DFT results

Within r2SCANh, AgScSrTe₃ (space group Cmcm) is found to have a computed smallest direct gap of 1.420 eV.
TaBiSe₄ (space group I4₁/a) was studied in r2SCAN+D3(BJ)-ATM (remark: doubtful), where its mean electronic relative permittivity equals 16.25 and its long-wavelength refractive index (mean over directions) equals 4.031.
ZrMo₂N (space group Cmmm) (keeping the Hf₂ZrN lattice) was studied in LAK, where its density of states within about 0.2 eV of the Fermi level equals 0.927 states/eV per atom and its mean Fermi velocity equals 2.900 10⁵ m/s.
In the lab, BaO (NaCl type, Fm-3m) at ambient pressure shows a smallest direct gap of 3.98 eV (single crystal, 2 K, direct gap at X point). Within GLLB-SC, BaO (space group P63/mmc) (at 6 GPa) is found to have a computed smallest direct gap of 4.806 eV.
CuNi₇ (space group Fm3̄m) (keeping the Pd₇Cu lattice) was studied in r²SCAN, where its spin polarisation near the Fermi level equals -75.96 % and its largest spin moment on one atom equals 0.899 μB.
Within HLE17, SrRbSb (space group P4/nmm) is found to have a hole mass (harmonic mean over directions) of 1.344 m_e.
InRh₄TiMg₂ (space group P4/mmm) was studied in HSE06 (remark: doubtful: it includes the strain energy of another functional's geometry), where its formation energy equals -0.88 eV per atom.
Within PBEsol+SOC, LaCoPtAs2 (space group I-4m2) is found to have a magnetic moment of 0.26 μB per atom.
Experiment gives Mn0.5Cd0.5S (alloy) an optical gap of 2.24 eV (powder, direct-gap plot, (αhν)^2, diffuse reflectance Tauc plot). MnCdS₂ (space group Pmm2) was studied in PBE0 (remark: not the ground state), where its computed band gap equals 2.54 eV.
CuRbSe (space group P6̄m2) (keeping the KCuSe lattice) was studied in PBEsol, where its computed smallest direct gap equals 0.482 eV.
Within PBEsol, TiNiP (space group P-6m2) is found to have an elastic Debye temperature of 551.5 K.
Within PBEsol, Ag₂BeI₃Br (space group Cm) is found to have a lowest optical phonon at the zone centre (negative if imaginary) of 28.73 cm⁻¹, a mean electronic relative permittivity of 4.573 and a long-wavelength refractive index (mean over directions) of 2.139.